First-principles data

## reaction Mo((CH3)3CN)2Cl2(g) + 1/5 H2O(g) → Mo(s) + 2 CH3C(CH3)NH(g) + 3/5 CH3CCH(g) + 1/5 CO(g) + 2 HCl(g)
r2SCAN+rVV10//rev-vdW-DF2 results
remark: this method missed its lab check, putting depositions too far uphill
ΔE_elec of reaction: 4.62 eV
free energy of reaction, ΔG_r, at 200 °C and a partial pressure of 1 bar for each gas: 1.53 eV
free energy of reaction, ΔG_r, at 300 °C and a partial pressure of 1 bar for each gas: 0.96 eV
free energy of reaction, ΔG_r, at 400 °C and a partial pressure of 1 bar for each gas: 0.39 eV

## reaction Ru(MeCp)2(g) + 10/3 HCHO(g) → Ru(s) + 6 C2H2(g) + 10/3 CO(g) + 13/3 H2(g)
optB88-vdW//rev-vdW-DF2 results
remark: this method missed its lab check, putting depositions too far uphill
ΔE_elec of reaction: 14.93 eV
free energy of reaction, ΔG_r, at 200 °C and a partial pressure of 1 bar for each gas: 6.90 eV
free energy of reaction, ΔG_r, at 300 °C and a partial pressure of 1 bar for each gas: 5.50 eV
free energy of reaction, ΔG_r, at 400 °C and a partial pressure of 1 bar for each gas: 4.09 eV

## process IrH(PF3)4(gas) + 9/2 N2O(gas) → Ir(solid) + 4 POF3(gas) + 9/2 N2(gas) + 1/2 H2O(gas)
RPBE//rev-vdW-DF2 results
remark: this method missed its lab check, putting depositions too far uphill
ΔE_elec of reaction: -11.52 eV
free energy of reaction, ΔG_r, at 200 °C and a partial pressure of 1 bar for each gas: -14.06 eV
free energy of reaction, ΔG_r, at 300 °C and a partial pressure of 1 bar for each gas: -14.55 eV
free energy of reaction, ΔG_r, at 400 °C and a partial pressure of 1 bar for each gas: -15.03 eV

## reaction Rh(C2H4)2(acac)(g) + 8 N2O(g) → Rh(s) + 2 C2H4(g) + 5 CO2(g) + 7/2 H2(g) + 8 N2(g), acac: acetylacetonate
rev-vdW-DF2 results
remark: this method missed its lab check, putting depositions too far uphill
ΔE_elec of reaction: -17.08 eV
free energy of reaction, ΔG_r, at 200 °C and a partial pressure of 1 bar for each gas: -24.55 eV
free energy of reaction, ΔG_r, at 300 °C and a partial pressure of 1 bar for each gas: -25.87 eV
free energy of reaction, ΔG_r, at 400 °C and a partial pressure of 1 bar for each gas: -27.21 eV